First-principles data

Within r²SCAN, Mg6Ti3C2O7 [P-3m1] is found to have an enthalpy of formation of -2.53 eV per atom.
LaSc4S6 [No. 5] was studied in r2SCAN+rVV10, where its mean atomic volume equals 20.7 Å³ per atom.
Sr16Al8Ta3Nb5O48 [No. 123] was studied in r2SCAN with the gap of HSE06, with independent particles, where its k_film(193 nm) equals 1.20 and its film refractive index at 193 nm equals 2.24.
Within GGA-PBEsol, KMgPO4(21-30) [No. 173] (remark: perhaps lowered by a distortion) is found to have a γ_surf of 0.78 J/m^2.
InMoO4 [No. 65] was studied in r2SCAN+U, where its K_0 equals 209 GPa.
Within r²SCAN, CaSn2O5(100) [No. 63] is found to have a γ_surf of 0.82 J/m^2.
Within r²SCAN, Li2HfV6N9 [P63/mcm] is found to have an enthalpy of formation of -1.28 eV per atom.
Within r2SCAN, from the optical spectrum, K5Sr2O2 [P4/mmm] (wavelength: 633, thickness: 10) is found to have a free-carrier plasma energy of 3.17 eV.